Ta₃W₄(001) surface (space group I4/mmm, no. 139), 11.3 Å film by EAM (force field) -> surface energy σ 2.40 J/m2
Li3NbO4 (space group Pmn21), (110) surface, 8.5 Å film by HISS -> conduction band minimum below the vacuum level 0.84 eV
TiIr₂In(110) surface (space group P4/mmm, no. 123), 10.5 Å film by optB86b-vdW (remark: doubtful: it includes the strain energy of another functional's geometry) -> surface energy σ 2.01 J/m2
PdAg₃(0001) surface (space group P6₃/mmc, no. 194), 11.6 Å film by HISS -> computed energy band gap 0.00 eV